DFT results

r2SCAN predicts that WSi2 in Cmcm, #63 has a formation energy from the elements of 0.00 eV/atom. Experimentally, WSi2 (MoSi2-type, C11b, I4/mmm) has a formation enthalpy of -92 kJ/mol (298 K).

LDA gives the (11-20) surface of KNaPH in P3m1 (7.4 Å film) a CBM depth below vacuum of 2.53 eV.

BEEF-vdW predicts that Ta replacing Zr in Zr2FeAl3 in R-3m, #166 (1 in 8) (remark: doubtful: it includes the strain energy of another functional's geometry) has a ΔE_sub of 0.62 eV.

MACE-MPA-0 (machine-learned potential) predicts that a neutral Se vacancy in Ag5Se in P-62m, #189 (36-atom cell, Ag-rich) has a formation energy E_f of 0.77 eV.

r2SCAN gives MnCrGa in Fmm2, #42 a theoretical density of 8.301 g/cm³, an average nearest-neighbour interatomic distance of 2.415 Å, an average distance between Mn and its 8 nearest neighbours of 2.447 Å and an average distance between Cr and its 8 nearest neighbours of 2.459 Å.

PBEsol+D3(BJ) predicts that a neutral Sr vacancy in SrCaMgPAs in Cmc21, #36 (60-atom cell, from the pure elements) (remark: doubtful: it includes the strain energy of another functional's geometry) has a formation energy E_f of 5.33 eV.

r2SCAN predicts that the (11-20) facet of CdZn3S4 in R3m, #160 (5.8 Å film) has an IP of 6.32 eV.

HISS predicts that a sheet of TlAu3O6 in C2/m (1 layer) has an IP of 8.12 eV.

PBEsol gives a neutral Hf antisite on the Si site (site 1 of 8) in Hf2TiNbSi8 in Pm, #6 (24-atom cell) a DOS within ~0.4 eV of EF of 0.380 states/eV per atom.

r2SCAN gives the (10-11) surface of Ti3Al in P63/mmc (13.5 Å film) a surface energy γ of 2.26 J/m^2.

LDA gives the (100) facet of GaAl4N5 in I-4, #82 (13.9 Å film) a CBM depth below vacuum of 5.08 eV.

r2SCAN+rVV10 predicts that TiHf2S6 in P-31m, #162 has a calculated direct band gap of 1.331 eV.